Formula	Case	Functional	Remark	Forward activation barrier from the adsorbed reactant [eV]
the reaction Mo(CH2CHCH2)Cp(CO)2* → Mo(cyclo[CCHCHCHCH])(CH2CHCH2)(CO)2* + H* on Mo(321) precovered with 1.8 (Cp) per nm²	1.67 nm² cell	RPBE//rev-vdW-DF2	an adsorbate's ring lies on the surface, and has nearly left its metal; it may split as it lands	1.06
the reaction CHCCHCCHC* → CHCCHCCH* + C* on Rh(100)	-	r2SCAN+rVV10//rev-vdW-DF2	the same calculation in rev-vdW-DF2 missed its lab check; the barrier may be too low, as DFT didn't follow the whole path	0.95